* orthorhombic In2BSb3(100) surface (space group Imm2, orthorhombic), 6.3 Å thick layer: DFT (PBEsol) workfunction 4.56 eV